Sr2Cu2CoO2S2(100) in I4/mmm, #139 (t_film = 7.6 Å) was studied in HSE12, where its largest spin moment on one atom equals 2.581 μB.
Within rVV10, a neutral In interstitial in InGa7Te2Se6 in P3m1 (48-atom cell, from the pure elements) is found to have a formation energy of 1.2 eV.
VW8(100) in I4/mmm, #139 (t_film = 4.7 Å) was studied in PBEsol, where its density of states within about 0.2 eV of the Fermi level equals 0.903 states/eV per atom.
Within HISS, Cu2SnP2(10-11) in P-3m1, #164 (t_film = 11.8 Å) (remark: doubtful: it includes the strain energy of another functional's geometry) is found to have a surface energy of 0.5 J/m2.
A neutral O vacancy (site 5 of 5) in MgCdZn3O5 in Cm (30-atom cell, from the pure elements) was studied in r2SCAN, where its formation energy equals 3.4 eV.
Within HISS, Au6In3Sb2(001) in P21/c, #14 (t_film = 4.9 Å) (remark: doubtful: it includes the strain energy of another functional's geometry) is found to have a surface energy of 0.5 J/m2.
A neutral vacant Se site in a sheet of Ni2SeS3 (36-atom host supercell, chemical potentials taken from the elemental phases) was studied in MACE-MPA-0 (machine-learned potential), where its formation energy equals 0.4 eV.
A neutral vacant Ni site (site 2 of 2) in Ni4Ag3In3 in P-3m1, #164 (30-atom host supercell, chemical potentials taken from the elemental phases) was studied in TM (remark: doubtful: it includes the strain energy of another functional's geometry), where its formation energy equals 0.2 eV.
The (110) facet of SnSe (stannous selenide) in I4/mmm, #139 (t_film = 9.1 Å) was studied in mBEEF, where its calculated band gap equals 0.5 eV. When bulk SnSe (B29, Pnma) is measured, the band gap is 0.88 eV.
Within HSE03, Ga at the Rh position in SrRhPF in P4/nmm, #129 (1 in every 8 substituted) is found to have a density of states within about 0.4 eV of the Fermi level of 0.276 states/eV per atom.
As substituting for Se (site 1 of 3) in NbSn2S3Se3 in P3m1 (1 in 12) was studied in rVV10, where its density of states within about 0.4 eV of the Fermi level equals 0.274 states/eV per atom.
Ca substituting for Ba (site 1 of 2) in Ba3ScRu2O9 in P-3m1 (1 in 6) was studied in OFR2, where its density of states within about 0.4 eV of the Fermi level equals 0.489 states/eV per atom, its net spin moment of the cell equals 0.006 μB and its largest spin moment on one atom equals 1.320 μB.
A (100) thin film of HfPt2Cu (thickness ≈ 8 Å, indexed as {110} in the underlying tetragonal cell, Li substituted for the outermost Cu) was studied in r2SCAN, where its density of states within about 0.2 eV of the Fermi level equals 0.708 states/eV per atom.
Within r2SCAN, Ga at the In position (site 1 of 6) in In6AlP6As in R3m, #160 (1 in every 18 substituted) is found to have a calculated widest gap near the Fermi level of 0.893 eV and a calculated gap between filled and empty levels of 0.893 eV.
BaSiSe3(001) in C2/m, #12 (t_film = 16.0 Å) was studied in r2SCAN, where its surface energy equals 0.2 J/m2.
Within MACE-MPA-0+D3(BJ) (machine-learned potential), a neutral vacant I site (site 1 of 3) in Sc2I3 in C2/m, #12 (30-atom cell, Sc-rich growth conditions) is found to have a formation energy of 1.2 eV.